Computed values

HfFe6Ge6-type LuMn6Sn6 (biaxial ε∥ = +2%, (0001) plane) was studied in WC, where its total magnetic moment per atom equals 1.06 μB/atom.

GeSi4C5 in Cm (at 4 GPa) was studied in GFN1-xTB (tight binding), where its effective mass of electrons equals 0.41 m0.

calcium hafnium sulfide in P3m1 (at the lattice parameters of SrHfS3) was studied in GW (G0W0@PBE), where its computed bandgap equals 2.21 eV.

In2PAs in P3m1 (biaxial ε∥ = +3%, (0001) plane) was studied in PBEsol, where its atomic volume equals 27.9 Å³ per atom.

Within PBEsol, In3Sc5N8 in P3m1 is found to have an effective mass of electrons of 0.19 m0.

Within PBE, iron(II) oxide in Fm-3m (R-3m starting geometry) is found to have a D_calc of 5.962 g cm⁻³, a mean NN distance of 2.155 Å, a unit-cell parameter a of 4.310 Å and a min. NN distance for Fe of 2.155 Å. In the lab, it shows a density of 5.86 g/cm³ (298 K) and a = 4.29 Å (NaCl type (B1), 299 K).

ZrGeSiO6 in P2 was studied in mBJ, where its effective mass of electrons equals 3.75 m0.

W3Se4Te2 in P3m1 was studied in PET-OMAD-S (machine-learned potential) (remark: doubtful: it includes the strain energy of another functional's geometry), where its formation energy equals -0.14 eV/atom.